| Formula | Space group | Theory | Result |
|---|---|---|---|
| ClIW | P-1 | HSE06 | calculated direct gap Eg^dir 2.72 eV |
| MnO3Tc | R32 | r²SCAN+U | atomic volume 11.3 Å³ per atom |
| ordered Mg1.5Zn1.5N2 | P3m1 | HSE06 | calculated energy band gap 1.30 eV |
| CsPb2ReO6 | P21/m | HSE06 | calculated direct gap Eg^dir 2.64 eV |